According to BEEF-vdW, Ga₂MgZn₆ (Immm, #71) has a density of electronic states g(E) within roughly 0.4 eV on either side of the Fermi level of 0.335 states/eV per atom.